{"compound": "SnGe2SiSe8", "space_group": "P-4", "method": "TASK", "harmonic mean of the directional hole effective masses [m_0]": 0.586}
{"compound": "CaGe2Te3", "space_group": "Immm", "method": "r2SCAN", "harmonic mean of the directional hole effective masses [m_0]": 0.107}
{"compound": "AgAuI2", "space_group": "C2/m", "method": "r2SCAN", "harmonic mean of the directional hole effective masses [m_0]": 0.664}
{"compound": "Sb4O2S2TeSe", "space_group": "Cm", "method": "r²SCAN+D3(BJ)-ATM", "remark": "doubtful", "harmonic mean of the directional hole effective masses [m_0]": 0.524}
{"compound": "CdAt2", "space_group": "P42/nmc", "method": "r²SCAN+D3(BJ)", "harmonic mean of the directional hole effective masses [m_0]": 0.498}
{"compound": "Be4ZnSe5", "space_group": "I-4m2", "method": "PBEsol", "harmonic mean of the directional hole effective masses [m_0]": 0.380, "arithmetic mean of the Voigt and Reuss shear moduli [GPa]": 46.68, "VRH Young's modulus [GPa]": 116.3, "elastic modulus C11 [GPa]": 145.8, "elastic modulus C12 [GPa]": 27.33}
{"compound": "Sr4TeSe3", "space_group": "P4/mmm", "method": "PBEsol", "harmonic mean of the directional hole effective masses [m_0]": 0.366, "arithmetic mean of the Voigt and Reuss shear moduli [GPa]": 26.79, "VRH Young's modulus [GPa]": 66.31, "elastic modulus C11 [GPa]": 75.71, "elastic modulus C12 [GPa]": 36.90}
{"compound": "InAlCl6", "space_group": "C2", "method": "BEEF-vdW", "remark": "doubtful", "harmonic mean of the directional hole effective masses [m_0]": 2.590}
{"compound": "BaPb2S3", "space_group": "P-3m1", "method": "HLE17", "remark": "doubtful", "harmonic mean of the directional hole effective masses [m_0]": 0.444}
{"compound": "Cs2Li4Br3Cl3", "space_group": "I222", "method": "LDA", "remark": "doubtful", "harmonic mean of the directional hole effective masses [m_0]": 1.706}
{"compound": "Sr3PbTe4", "space_group": "Pmmm", "method": "r²SCAN+rVV10", "harmonic mean of the directional hole effective masses [m_0]": 0.234}
{"compound": "GeC2N2S2", "space_group": "P-1", "method": "optB88-vdW", "remark": "doubtful", "harmonic mean of the directional hole effective masses [m_0]": 1.138}
{"compound": "K3Tl2InI6", "space_group": "Cm", "method": "PBEsol", "harmonic mean of the directional hole effective masses [m_0]": 1.446, "arithmetic mean of the Voigt and Reuss shear moduli [GPa]": 5.67, "VRH Young's modulus [GPa]": 15.05, "maximum phonon frequency at Γ (simulation cell) [cm^-1]": 111.0, "E_mix (ref. KTlI2 and KInI2, both R3m) [meV per atom]": -0.010, "νH": 0.328}
{"compound": "Li2GaScO4", "space_group": "P2/m", "method": "PBEsol", "remark": "doubtful", "harmonic mean of the directional hole effective masses [m_0]": 1.444}
{"compound": "FrCs3At4", "space_group": "Im-3m", "method": "HSE06", "harmonic mean of the directional hole effective masses [m_0]": 0.866, "arithmetic mean of the Voigt and Reuss shear moduli [GPa]": 5.58, "VRH Young's modulus [GPa]": 14.02, "maximum phonon frequency at Γ (simulation cell) [cm^-1]": 49.30, "E_mix (ref. FrAt and CsAt, both Pm-3m) [meV per atom]": 0.569, "νH": 0.258}
{"compound": "BaCdH2O2F2", "space_group": "Pm", "method": "PBEsol+D3(BJ)", "remark": "doubtful", "harmonic mean of the directional hole effective masses [m_0]": 3.897}
{"compound": "CdZn3Te2S2", "space_group": "Amm2", "method": "LDA", "harmonic mean of the directional hole effective masses [m_0]": 0.199}
{"compound": "BeGa2SiN4", "space_group": "I-42m", "method": "PBEsol", "harmonic mean of the directional hole effective masses [m_0]": 0.544, "arithmetic mean of the Voigt and Reuss shear moduli [GPa]": 130.0, "VRH Young's modulus [GPa]": 322.3, "elastic modulus C11 [GPa]": 311.2, "elastic modulus C12 [GPa]": 145.4}
{"compound": "Ga2AlP2As", "space_group": "Imm2", "method": "r2SCAN", "harmonic mean of the directional hole effective masses [m_0]": 0.281}
{"compound": "Ca4BiTe2Cl", "space_group": "I4/mmm", "method": "LDA (VWN)", "remark": "doubtful", "harmonic mean of the directional hole effective masses [m_0]": 0.454}
{"compound": "AlInGa2O4F4", "space_group": "Amm2", "method": "r2SCAN", "remark": "doubtful", "harmonic mean of the directional hole effective masses [m_0]": 3.155}
{"compound": "Ag4Ti2SeSTe4", "space_group": "Cm", "method": "r²SCAN+SOC", "remark": "doubtful: the gap is so narrow that the bands may be inverted", "harmonic mean of the directional hole effective masses [m_0]": 0.467}
{"compound": "CuAuV2O6", "space_group": "R3", "method": "OFR2", "remark": "doubtful: it relaxed to a cell whose proportions differ from the given one's by over 8%", "harmonic mean of the directional hole effective masses [m_0]": 2.024, "E_mix (ref. CuVO3 and AuVO3, both R-3) [meV per atom]": 39.27}
{"compound": "Na3LiTe2", "space_group": "P-4m2", "method": "BEEF-vdW", "harmonic mean of the directional hole effective masses [m_0]": 0.658, "arithmetic mean of the Voigt and Reuss shear moduli [GPa]": 10.88, "VRH Young's modulus [GPa]": 28.05, "elastic modulus C11 [GPa]": 38.33, "elastic modulus C12 [GPa]": 13.27}
{"compound": "SrY2Te4", "space_group": "P2/m", "method": "GAM", "harmonic mean of the directional hole effective masses [m_0]": 0.390, "arithmetic mean of the Voigt and Reuss shear moduli [GPa]": 17.37, "VRH Young's modulus [GPa]": 42.95, "νH": 0.237, "longitudinal sound speed in the polycrystalline material [km/s]": 3.267, "shear sound speed (polycrystalline) [km/s]": 1.919}
{"compound": "HgZn3SeTe3", "space_group": "Amm2", "method": "MS0", "harmonic mean of the directional hole effective masses [m_0]": 0.131}
{"compound": "Ag2LiRhH6", "space_group": "P-3m1", "method": "LDA", "harmonic mean of the directional hole effective masses [m_0]": 0.454, "arithmetic mean of the Voigt and Reuss shear moduli [GPa]": 6.94, "VRH Young's modulus [GPa]": 19.80, "elastic modulus C11 [GPa]": 87.88, "elastic modulus C12 [GPa]": 82.47, "elastic modulus C13 [GPa]": 11.57}
{"compound": "SrMg2S3", "space_group": "P-3m1", "method": "LDA", "harmonic mean of the directional hole effective masses [m_0]": 0.456}
{"compound": "CsRbIn2I6", "space_group": "Cm", "method": "AM05", "remark": "doubtful", "harmonic mean of the directional hole effective masses [m_0]": 1.320}
{"compound": "LuTl2InCl6", "space_group": "R3", "method": "mBEEF", "harmonic mean of the directional hole effective masses [m_0]": 1.100}
{"compound": "LuBiO4", "space_group": "C2/c", "method": "LDA", "harmonic mean of the directional hole effective masses [m_0]": 3.036}
{"compound": "SrN3I", "space_group": "P21/m", "method": "vdW-DF-cx", "remark": "doubtful", "harmonic mean of the directional hole effective masses [m_0]": 0.761}